Computed values

With r2SCAN+rVV10, we obtain for AgAu₂GeSe₄ (space group No. 23) an absorption cross section per unit volume of a small sphere in water from 400 to 700 nm of 7.3 μm²/μm³ and an absorption cross section per unit volume of a small sphere in water from 700 to 1350 nm of 6.1 μm²/μm³.

With DFT-r2SCAN, we obtain for MgNiRh₄In₂ (space group No. 123) a magnetic moment on the nickel atom of 1.18 μB and a magnetic moment on the rhodium atom of 0.35 μB.